Simulation summary

Calculations on an isolated Cu adatom at the A step of stepped Hf(0001) (square microfacet) with RPBE (remark: the same calculation in r2SCAN+rVV10 missed its lab check on barriers; the slab's magnetism may be an artefact) yield an activation energy for adatom hopping on the upper terrace of 0.152 eV, a descent saddle-point energy for the hop mechanism, relative to the upper-edge adsorption site of 0.565 eV, an ESB for a descending hop (descent transition state relative to terrace transition state) of 0.513 eV, an E_a for step descent by exchange (initial state at the upper step edge) of 0.964 eV and an Ehrlich–Schwoebel barrier for exchange (step-descent saddle energy minus terrace saddle energy) of 0.911 eV.
Calculations on an isolated Au adatom at the B-type step (triangular microfacet) on Ru(0001) with RPBE (remark: the same calculation in r2SCAN+rVV10 missed its lab check on barriers) yield an activation energy for adatom hopping on the upper terrace of 0.098 eV, a hopping activation energy along the base of the step of 0.384 eV, a descent saddle-point energy for the hop mechanism, relative to the upper-edge adsorption site of 0.307 eV and an ESB for a descending hop (descent transition state relative to terrace transition state) of 0.213 eV.
With RPBE, we obtain for a single Pd adatom at an A step (with a square microfacet) of Pt(111) (remark: the same calculation in r2SCAN+rVV10 missed its lab check on barriers) an activation energy for adatom hopping on the upper terrace of 0.190 eV, a hopping activation energy along the base of the step of 0.572 eV, a descent saddle-point energy for the hop mechanism, relative to the upper-edge adsorption site of 0.396 eV, an ESB for a descending hop (descent transition state relative to terrace transition state) of 0.061 eV, an E_a for step descent by exchange (initial state at the upper step edge) of 0.566 eV and an Ehrlich–Schwoebel barrier for exchange (step-descent saddle energy minus terrace saddle energy) of 0.231 eV.
Calculations on an isolated Ag adatom at the B-type step (triangular microfacet) on Rh(111) with DFT (PBEsol) (remark: the same calculation in r2SCAN+rVV10 missed its lab check on barriers) yield an activation energy for adatom hopping on the upper terrace of 0.095 eV, a hopping activation energy along the base of the step of 0.460 eV, a descent saddle-point energy for the hop mechanism, relative to the upper-edge adsorption site of 0.495 eV, an ESB for a descending hop (descent transition state relative to terrace transition state) of 0.425 eV, an E_a for step descent by exchange (initial state at the upper step edge) of 0.941 eV and an Ehrlich–Schwoebel barrier for exchange (step-descent saddle energy minus terrace saddle energy) of 0.871 eV.
Calculations on a single Zr adatom at a close-packed step of fcc Co(100) with r2SCAN+rVV10 (remark: this method missed its lab check on barriers) yield an activation energy for adatom hopping on the upper terrace of 0.253 eV, a hopping activation energy along the base of the step of 0.093 eV, a descent saddle-point energy for the hop mechanism, relative to the upper-edge adsorption site of 0.791 eV, an ESB for a descending hop (descent transition state relative to terrace transition state) of 0.606 eV, an E_a for step descent by exchange (initial state at the upper step edge) of 0.475 eV and an Ehrlich–Schwoebel barrier for exchange (step-descent saddle energy minus terrace saddle energy) of 0.290 eV.
With r2SCAN+rVV10, we obtain for a single Sb adatom at a close-packed step of V(110) (remark: this method missed its lab check on barriers) an activation energy for adatom hopping on the upper terrace of 0.329 eV, a hopping activation energy along the base of the step of 0.455 eV, a descent saddle-point energy for the hop mechanism, relative to the upper-edge adsorption site of 1.231 eV, an ESB for a descending hop (descent transition state relative to terrace transition state) of 1.057 eV, an E_a for step descent by exchange (initial state at the upper step edge) of 0.218 eV and an Ehrlich–Schwoebel barrier for exchange (step-descent saddle energy minus terrace saddle energy) of 0.043 eV.
Calculations on an isolated Zr adatom at the A step of stepped Cu(111) (square microfacet) with DFT (PBEsol) (remark: the same calculation in r2SCAN+rVV10 missed its lab check on barriers; the adatom is metastable, as it's lower once it enters or rearranges the surface) yield an activation energy for adatom hopping on the upper terrace of 0.048 eV, a hopping activation energy along the base of the step of 0.208 eV, a descent saddle-point energy for the hop mechanism, relative to the upper-edge adsorption site of 1.274 eV, an ESB for a descending hop (descent transition state relative to terrace transition state) of 1.226 eV, an E_a for step descent by exchange (initial state at the upper step edge) of 0.212 eV and an Ehrlich–Schwoebel barrier for exchange (step-descent saddle energy minus terrace saddle energy) of 0.165 eV.
With RPBE, we obtain for a single Ru adatom at a B step (with a triangular microfacet) of Os(0001) (remark: the same calculation in r2SCAN+rVV10 missed its lab check on barriers; functionals disagree on its spin) an activation energy for adatom hopping on the upper terrace of 0.614 eV, a hopping activation energy along the base of the step of 0.613 eV, a descent saddle-point energy for the hop mechanism, relative to the upper-edge adsorption site of 0.295 eV and an ESB for a descending hop (descent transition state relative to terrace transition state) of -0.210 eV.
Calculations on an isolated Ta adatom at the B-type step (triangular microfacet) on Mg(0001) with RPBE (remark: the same calculation in r2SCAN+rVV10 missed its lab check on barriers) yield an activation energy for adatom hopping on the upper terrace of 0.072 eV.
With RPBE, we obtain for an isolated Nb adatom at the B-type step (triangular microfacet) on Zn(0001) (remark: the same calculation in r2SCAN+rVV10 missed its lab check on barriers) an activation energy for adatom hopping on the upper terrace of 1.040 eV.
With DFT (PBEsol), we obtain for a lone Al adatom at a step of W(110) whose edge runs along a close-packed row (remark: the same calculation in r2SCAN+rVV10 missed its lab check on barriers) an activation energy for adatom hopping on the upper terrace of 0.578 eV, a hopping activation energy along the base of the step of 0.514 eV, a descent saddle-point energy for the hop mechanism, relative to the upper-edge adsorption site of 0.938 eV and an ESB for a descending hop (descent transition state relative to terrace transition state) of 0.517 eV.
With r2SCAN+rVV10, we obtain for an isolated Mg adatom at the A step of stepped Ir(111) (square microfacet) (remark: this method missed its lab check on barriers) an activation energy for adatom hopping on the upper terrace of 0.122 eV, a hopping activation energy along the base of the step of 0.440 eV, a descent saddle-point energy for the hop mechanism, relative to the upper-edge adsorption site of 0.188 eV and an ESB for a descending hop (descent transition state relative to terrace transition state) of 0.217 eV.
With r2SCAN+rVV10, we obtain for an isolated Sb adatom at the A step of stepped Au(111) (square microfacet) (remark: this method missed its lab check on barriers) an activation energy for adatom hopping on the upper terrace of 0.168 eV, a hopping activation energy along the base of the step of 0.600 eV, a descent saddle-point energy for the hop mechanism, relative to the upper-edge adsorption site of 0.498 eV, an ESB for a descending hop (descent transition state relative to terrace transition state) of 0.097 eV, an E_a for step descent by exchange (initial state at the upper step edge) of 0.141 eV and an Ehrlich–Schwoebel barrier for exchange (step-descent saddle energy minus terrace saddle energy) of -0.260 eV.